When TmNi4In (space group F-43m) is calculated with r2SCAN, Reuss's bound at 300 K, the bulk modulus (Reuss bound) at 300 K calculated with r²SCAN is 146.6 GPa. We ran r2SCAN, Reuss's bound at 300 K on CeS2 (space group Fm-3m) and found that its bulk modulus (Reuss bound) at 300 K calculated with r²SCAN is 79 GPa.